PBEsol gives neutral C in an interstitial position (Cᵢ) in monoclinic AlIrMo₄Nb₂ [No. 6] (32-atom host supercell, chemical potentials taken from the elemental phases) a formation energy of 1.2 eV.